Simulation summary

We ran DFT (PBEsol) on MgGa<sub>2</sub>HfO<sub>6</sub> (#146) (+2.4% axial strain in the [11-20] direction) and found that its strain-induced change in total energy is 4.120 meV/atom and its applied uniaxial stress (σ > 0 for tension) is 5.316 GPa.
We ran PET-OMat-S (machine-learned potential) on Ti<sub>2</sub>Si (#194) and found that its E − E(P-62m) is 36.79 meV/atom.
We ran MACE-MPA-0 (machine-learned potential) on HfNb<sub>5</sub> (#65) (at 7.5 gigapascals) and found that its wavenumber of the lowest-lying optical phonon at the Brillouin zone centre (negative if imaginary) is 83.19 1/cm.
When In<sub>2</sub>Ga<sub>2</sub>Al<sub>3</sub>P<sub>7</sub> (#160) is calculated with DFT (PBEsol) (remark: doubtful), the mean electronic dielectric constant ε<sub>∞</sub> is 9.745, the lattice thermal conductivity at 300 K, averaged over x, y and z is 27.94 W/(m·K), the 300 K lattice thermal conductivity (LTC) transverse to the c axis is 34.77 W/(m·K), the c-axis lattice thermal conductivity at 300 K is 14.27 W/(m·K), the mean κ<sub>lat</sub> of the monoisotopic crystal at T = 300 K is 28.49 W/(m·K) and the isotropically averaged refractive index n(λ → ∞) is 3.122.
We ran HSE06 hybrid DFT on Hf2Ti2N4SO (Amm2) and found that its calculated energy band gap is 1.64 eV.
When BaPd<sub>4</sub>O<sub>8</sub> (#166) (in the BaNi<sub>4</sub>O<sub>8</sub> lattice) is calculated with r2SCAN-L (remark: doubtful: a missing or small moment may come from starting with too little spin, or none), the near-Fermi-level density of states (DOS, window half-width ≈ 0.4 eV) is 0.662 states/eV per atom.
We ran HSE06 hybrid DFT on Na<sub>2</sub>LiGaI<sub>4</sub> (#139) (remark: without LO-TO splitting) and found that its ω<sub>max</sub>(Γ) is 195 1/cm.
When AgCuZnSiS<sub>4</sub> (#82) is calculated with DFT-LDA, the hole effective mass m<sub>h</sub>* harmonically averaged over directions is 0.439 m_0.
When CrB<sub>3</sub> (#166) (in the WB<sub>3</sub> lattice) is calculated with TM, the calculated energy band gap is 0.00 eV.
We ran DFT (PBEsol) on Cs<sub>2</sub>Ga<sub>2</sub>BrCl<sub>5</sub> (#1) and found that its crystal density is 3.189 g/cm³, its mean distance to the closest neighbouring atom is 2.515 Å, its lattice parameter a is 6.190 Å, its unit-cell parameter b is 7.222 Å, its c-axis length is 8.358 Å and its mean shortest distance from Cl to any other atom is 2.243 Å.
When arsenopyrite-type iridium dinitride (+1.2% axial strain in the [010] direction) is calculated with HSE06 hybrid DFT, the wavenumber of the lowest-lying optical phonon at the Brillouin zone centre (negative if imaginary) is 182.0 1/cm.
When GaB<sub>4</sub>As<sub>3</sub>PSb (#1) (-1.6% axial strain in the [100] direction) is calculated with SevenNet-l3i5 (machine-learned potential), the V/N is 15.5 A^3/atom.